Calculated properties

## RhPd2 [P-3m1]
r2SCAN meta-GGA results
remark: the magnetic order is undecided
net spin moment: 0.27 μ_B/atom

## Pt3Ge [I4/mcm]
r2SCAN meta-GGA results
ΔEf: -0.31 eV per atom